Calculated properties

## gaseous CH3N(CH3)CHCH2, N₂ bath gas at 100 Pa, reactant at 10 Pa
unimolecular rate theory on ωB97M-V//PBE0-D3(BJ) results
remark: this method missed its lab check on main-group rates; faster routes may be missing
decadic logarithm of the maximum total rate coefficient for single-step unimolecular decomposition in s⁻¹ at 100 °C: -21.9
decadic logarithm of the maximum total rate coefficient for single-step unimolecular decomposition in s⁻¹ at 200 °C: -13.4
decadic logarithm of the maximum total rate coefficient for single-step unimolecular decomposition in s⁻¹ at 300 °C: -7.8
decadic logarithm of the maximum total rate coefficient for single-step unimolecular decomposition in s⁻¹ at 400 °C: -3.8
temperature at which the upper bound on the total single-step unimolecular decomposition rate constant reaches 0.01 s⁻¹: 460 °C

## gaseous AlBrCl2, 10 Pa in 100 Pa of N2
unimolecular rate theory on r²SCAN-D4//PBE0-D3(BJ) results
remark: the same calculation in ωB97M-V missed its lab check on main-group rates
decadic logarithm of the maximum total rate coefficient for single-step unimolecular decomposition in s⁻¹ at 100 °C: -42.4
decadic logarithm of the maximum total rate coefficient for single-step unimolecular decomposition in s⁻¹ at 200 °C: -30.7
decadic logarithm of the maximum total rate coefficient for single-step unimolecular decomposition in s⁻¹ at 300 °C: -23.2
decadic logarithm of the maximum total rate coefficient for single-step unimolecular decomposition in s⁻¹ at 400 °C: -18.0

## gaseous BF3, N₂ bath gas at 100 Pa, reactant at 10 Pa
unimolecular rate theory on ωB97M(2)//PBE0-D3(BJ) results
remark: the same calculation in ωB97M-V missed its lab check on main-group rates
decadic logarithm of the maximum total rate coefficient for single-step unimolecular decomposition in s⁻¹ at 100 °C: -84.4
decadic logarithm of the maximum total rate coefficient for single-step unimolecular decomposition in s⁻¹ at 200 °C: -63.8
decadic logarithm of the maximum total rate coefficient for single-step unimolecular decomposition in s⁻¹ at 300 °C: -50.4
decadic logarithm of the maximum total rate coefficient for single-step unimolecular decomposition in s⁻¹ at 400 °C: -41.0

## gaseous MoOI3, 10 Pa in 100 Pa of N2
unimolecular rate theory on ωB97M(2)//PBE0-D3(BJ) results
remark: the same calculation in ωB97M-V missed its lab check on main-group rates
decadic logarithm of the maximum total rate coefficient for single-step unimolecular decomposition in s⁻¹ at 100 °C: -14.5
decadic logarithm of the maximum total rate coefficient for single-step unimolecular decomposition in s⁻¹ at 200 °C: -8.7
decadic logarithm of the maximum total rate coefficient for single-step unimolecular decomposition in s⁻¹ at 300 °C: -5.0
decadic logarithm of the maximum total rate coefficient for single-step unimolecular decomposition in s⁻¹ at 400 °C: -2.5
temperature at which the upper bound on the total single-step unimolecular decomposition rate constant reaches 0.01 s⁻¹: 425 °C

## gaseous ZrCl4, N₂ bath gas at 100 Pa, reactant at 10 Pa
unimolecular rate theory on ωB97M(2)//PBE0-D3(BJ) results
remark: the same calculation in ωB97M-V missed its lab check on main-group rates
decadic logarithm of the maximum total rate coefficient for single-step unimolecular decomposition in s⁻¹ at 100 °C: -48.8
decadic logarithm of the maximum total rate coefficient for single-step unimolecular decomposition in s⁻¹ at 200 °C: -35.0
decadic logarithm of the maximum total rate coefficient for single-step unimolecular decomposition in s⁻¹ at 300 °C: -26.0
decadic logarithm of the maximum total rate coefficient for single-step unimolecular decomposition in s⁻¹ at 400 °C: -19.9

## gaseous WCl6, N₂ bath gas at 100 Pa, reactant at 10 Pa
unimolecular rate theory on r²SCAN-D4//PBE0-D3(BJ) results
remark: the same calculation in ωB97M-V missed its lab check on main-group rates; spin-orbit coupling is treated only roughly
decadic logarithm of the maximum total rate coefficient for single-step unimolecular decomposition in s⁻¹ at 100 °C: -15.6
decadic logarithm of the maximum total rate coefficient for single-step unimolecular decomposition in s⁻¹ at 200 °C: -8.5
decadic logarithm of the maximum total rate coefficient for single-step unimolecular decomposition in s⁻¹ at 300 °C: -4.0
decadic logarithm of the maximum total rate coefficient for single-step unimolecular decomposition in s⁻¹ at 400 °C: -1.0
temperature at which the upper bound on the total single-step unimolecular decomposition rate constant reaches 0.01 s⁻¹: 365 °C

## gaseous BH2N(C(CH3)(NCH(CH3)2))(CH(CH3)2), N₂ bath gas at 100 Pa, reactant at 10 Pa
unimolecular rate theory on ωB97M(2)//PBE0-D3(BJ) results
remark: the same calculation in ωB97M-V missed its lab check on main-group rates; faster routes may be missing
decadic logarithm of the maximum total rate coefficient for single-step unimolecular decomposition in s⁻¹ at 100 °C: -14.5
decadic logarithm of the maximum total rate coefficient for single-step unimolecular decomposition in s⁻¹ at 200 °C: -7.5
decadic logarithm of the maximum total rate coefficient for single-step unimolecular decomposition in s⁻¹ at 300 °C: -3.0
decadic logarithm of the maximum total rate coefficient for single-step unimolecular decomposition in s⁻¹ at 400 °C: 0.2
temperature at which the upper bound on the total single-step unimolecular decomposition rate constant reaches 0.01 s⁻¹: 325 °C

## gaseous Al(EtCp)I2, N₂ bath gas at 100 Pa, reactant at 10 Pa
unimolecular rate theory on ωB97M-V//PBE0-D3(BJ) results
remark: this method missed its lab check on main-group rates; faster routes may be missing
decadic logarithm of the maximum total rate coefficient for single-step unimolecular decomposition in s⁻¹ at 100 °C: -14.8
decadic logarithm of the maximum total rate coefficient for single-step unimolecular decomposition in s⁻¹ at 200 °C: -8.9
decadic logarithm of the maximum total rate coefficient for single-step unimolecular decomposition in s⁻¹ at 300 °C: -5.0
decadic logarithm of the maximum total rate coefficient for single-step unimolecular decomposition in s⁻¹ at 400 °C: -2.3
temperature at which the upper bound on the total single-step unimolecular decomposition rate constant reaches 0.01 s⁻¹: 415 °C

## gaseous CH3C(CH2)NH2, N₂ bath gas at 100 Pa, reactant at 10 Pa
unimolecular rate theory on CCSD(T)//PBE0-D3(BJ) results
remark: the same calculation in ωB97M-V missed its lab check on main-group rates; faster routes may be missing
decadic logarithm of the maximum total rate coefficient for single-step unimolecular decomposition in s⁻¹ at 100 °C: -35.4
decadic logarithm of the maximum total rate coefficient for single-step unimolecular decomposition in s⁻¹ at 200 °C: -24.4
decadic logarithm of the maximum total rate coefficient for single-step unimolecular decomposition in s⁻¹ at 300 °C: -17.3
decadic logarithm of the maximum total rate coefficient for single-step unimolecular decomposition in s⁻¹ at 400 °C: -12.2
temperature at which the upper bound on the total single-step unimolecular decomposition rate constant reaches 0.01 s⁻¹: 765 °C

## gaseous AlCp, N₂ bath gas at 100 Pa, reactant at 10 Pa
unimolecular rate theory on ωB97M-V//PBE0-D3(BJ) results
remark: this method missed its lab check on main-group rates
decadic logarithm of the maximum total rate coefficient for single-step unimolecular decomposition in s⁻¹ at 100 °C: -38.2
decadic logarithm of the maximum total rate coefficient for single-step unimolecular decomposition in s⁻¹ at 200 °C: -26.3
decadic logarithm of the maximum total rate coefficient for single-step unimolecular decomposition in s⁻¹ at 300 °C: -18.6
decadic logarithm of the maximum total rate coefficient for single-step unimolecular decomposition in s⁻¹ at 400 °C: -13.2
temperature at which the upper bound on the total single-step unimolecular decomposition rate constant reaches 0.01 s⁻¹: 780 °C

## gaseous NbCp(CO)4, 10 Pa in 100 Pa of N2
unimolecular rate theory on PBE0-D3(BJ) results
remark: the same calculation in ωB97M-V missed its lab check on main-group rates; the fastest channel needs a change of spin, so may be far slower; a ground state's spin is unsure
decadic logarithm of the maximum total rate coefficient for single-step unimolecular decomposition in s⁻¹ at 100 °C: -7.8
decadic logarithm of the maximum total rate coefficient for single-step unimolecular decomposition in s⁻¹ at 200 °C: -1.8
decadic logarithm of the maximum total rate coefficient for single-step unimolecular decomposition in s⁻¹ at 300 °C: 2.0
decadic logarithm of the maximum total rate coefficient for single-step unimolecular decomposition in s⁻¹ at 400 °C: 4.6
temperature at which the upper bound on the total single-step unimolecular decomposition rate constant reaches 0.01 s⁻¹: 195 °C

## gaseous MoOBr3, N₂ bath gas at 100 Pa, reactant at 10 Pa
unimolecular rate theory on ωB97M-V//PBE0-D3(BJ) results
remark: this method missed its lab check on main-group rates
decadic logarithm of the maximum total rate coefficient for single-step unimolecular decomposition in s⁻¹ at 100 °C: -18.2
decadic logarithm of the maximum total rate coefficient for single-step unimolecular decomposition in s⁻¹ at 200 °C: -11.5
decadic logarithm of the maximum total rate coefficient for single-step unimolecular decomposition in s⁻¹ at 300 °C: -7.2
decadic logarithm of the maximum total rate coefficient for single-step unimolecular decomposition in s⁻¹ at 400 °C: -4.4
temperature at which the upper bound on the total single-step unimolecular decomposition rate constant reaches 0.01 s⁻¹: 515 °C

## gaseous Al(N(CH3)2)2(EtCp), N₂ bath gas at 100 Pa, reactant at 10 Pa
unimolecular rate theory on CCSD(T)//PBE0-D3(BJ) results
remark: the same calculation in ωB97M-V missed its lab check on main-group rates
decadic logarithm of the maximum total rate coefficient for single-step unimolecular decomposition in s⁻¹ at 100 °C: -10.0
decadic logarithm of the maximum total rate coefficient for single-step unimolecular decomposition in s⁻¹ at 200 °C: -5.1
decadic logarithm of the maximum total rate coefficient for single-step unimolecular decomposition in s⁻¹ at 300 °C: -1.4
decadic logarithm of the maximum total rate coefficient for single-step unimolecular decomposition in s⁻¹ at 400 °C: 1.2
temperature at which the upper bound on the total single-step unimolecular decomposition rate constant reaches 0.01 s⁻¹: 280 °C

## gaseous MoO2, N₂ bath gas at 100 Pa, reactant at 10 Pa
unimolecular rate theory on PBE0-D3(BJ) results
remark: the same calculation in ωB97M-V missed its lab check on main-group rates
decadic logarithm of the maximum total rate coefficient for single-step unimolecular decomposition in s⁻¹ at 100 °C: -74.0
decadic logarithm of the maximum total rate coefficient for single-step unimolecular decomposition in s⁻¹ at 200 °C: -56.3
decadic logarithm of the maximum total rate coefficient for single-step unimolecular decomposition in s⁻¹ at 300 °C: -44.8
decadic logarithm of the maximum total rate coefficient for single-step unimolecular decomposition in s⁻¹ at 400 °C: -36.8

## gaseous NH3, N₂ bath gas at 100 Pa, reactant at 10 Pa
unimolecular rate theory on ωB97M-V//PBE0-D3(BJ) results
remark: this method missed its lab check on main-group rates
decadic logarithm of the maximum total rate coefficient for single-step unimolecular decomposition in s⁻¹ at 100 °C: -51.3
decadic logarithm of the maximum total rate coefficient for single-step unimolecular decomposition in s⁻¹ at 200 °C: -38.2
decadic logarithm of the maximum total rate coefficient for single-step unimolecular decomposition in s⁻¹ at 300 °C: -29.6
decadic logarithm of the maximum total rate coefficient for single-step unimolecular decomposition in s⁻¹ at 400 °C: -23.7

## gaseous Ni(tmeda)Cl2, 10 Pa in 100 Pa of N2, tmeda: tetramethylethylenediamine
unimolecular rate theory on ωB97M-V//PBE0-D3(BJ) results
remark: this method missed its lab check on main-group rates; unsure, as CCSD(T) disagrees
decadic logarithm of the maximum total rate coefficient for single-step unimolecular decomposition in s⁻¹ at 100 °C: -13.3
decadic logarithm of the maximum total rate coefficient for single-step unimolecular decomposition in s⁻¹ at 200 °C: -6.5
decadic logarithm of the maximum total rate coefficient for single-step unimolecular decomposition in s⁻¹ at 300 °C: -2.2
decadic logarithm of the maximum total rate coefficient for single-step unimolecular decomposition in s⁻¹ at 400 °C: 0.9
temperature at which the upper bound on the total single-step unimolecular decomposition rate constant reaches 0.01 s⁻¹: 305 °C